ordered ScAs0.5P0.5 (I4_1/amd), (001) facet by r2SCAN => workfunction 4.40 eV
MgPd2As (Pnma), (110) facet by r2SCAN => workfunction 4.65 eV
MgNbAl2 (P4/mmm), (212) surface by PBEsol => workfunction 4.16 eV
eta2-CuAl, (40-1) facet by RPBE => workfunction 4.28 eV
WPt2 (Cmcm), (100) surface by r2SCAN => workfunction 5.46 eV
TiCo5 (P4/mmm), (113) facet by r2SCAN => workfunction 4.91 eV
Ti10O19 (C2/m), (010) facet by PBEsol => workfunction 4.27 eV
Y5Pd3 (P6_3/mcm), (11-22) facet by r2SCAN => workfunction 3.11 eV
La3GaN (Cmcm), (011) facet by r2SCAN => workfunction 2.61 eV
LiCuAl (P-3m1), (0001) surface by r2SCAN => workfunction 2.70 eV
LiSiB6 (Imma), (010) surface by r2SCAN => workfunction 3.77 eV
La3Ni8P8 (P4/mmm), (001) facet, spin-unpolarized by r2SCAN => workfunction 5.14 eV
Co4Ge (R-3m), (01-18) facet by r2SCAN => workfunction 4.78 eV
TaFeIr2Al2 (P-3m1), (11-20) surface by r2SCAN => workfunction 4.72 eV
Li2Sc2Zr5N8 (P-3m1), (0001) facet by r2SCAN => workfunction 1.43 eV
Mn4FeCo3 (Immm), (112) facet by r2SCAN => workfunction 4.27 eV
Co5Al3 (Cmmm), (110) facet by r2SCAN => workfunction 4.51 eV
Sc2Fe3Co (R-3m), (21-31) facet by r2SCAN => workfunction 3.46 eV
PdCu4AgAu6 (Pmmm), (113) facet by r2SCAN => workfunction 4.95 eV
NbNiSi (Pnma), (013) surface, no spin by r2SCAN => workfunction 4.39 eV
Ba3Mg4Si4 (Immm), (101) surface by r2SCAN => workfunction 2.16 eV
Mo2Ga2C (P6_3/mmc), (0001) facet by r2SCAN => workfunction 4.58 eV
Ta7C6 (I4/mmm), (110) surface by r2SCAN => workfunction 3.63 eV
B2 HfIr (Pm-3m), (211) surface by PBEsol => workfunction 3.91 eV
Zr4NbGe3 (I4/mcm), (411) facet by r2SCAN => workfunction 3.73 eV
Lu2Co3Ga (P6_3/mmc), (10-11) facet by r2SCAN => workfunction 3.12 eV
Cu6Ge (R-3m), (01-18) surface by r2SCAN => workfunction 4.62 eV
Pt2MnAl (I4/mmm), (213) facet by r2SCAN => workfunction 4.51 eV
TaNi2Ir (Cmcm), (110) facet, spin-unpolarized by r2SCAN => workfunction 5.04 eV
TiPt5Si (P4/mmm), (112) facet by r2SCAN => workfunction 5.38 eV
Zr2TaN3 (I4/mmm), (001) facet by r2SCAN => workfunction 2.14 eV
Ta2FeOsAl2 (P4/mmm), (102) facet by r2SCAN => workfunction 4.35 eV